1. OsCd16Hg7Se16S8 (P1): DFT (r2SCAN) largest atomic moment 0.85 μB, magnetisation 0.00 T, size of the spin polarisation at Fermi level 0.00 %, lead of parallel spins over the best other order -9 meV per magnetic atom